r2SCAN+D3(BJ) run on ScCuSe2 (Pmm2, #25), P = 0.5 GPa finished: atomic volume = 22.8 Å³/atom
MS-PBEl run on Zn2Pb3Te5 (R3m, #160) finished: average electron effective mass = 0.18 m_0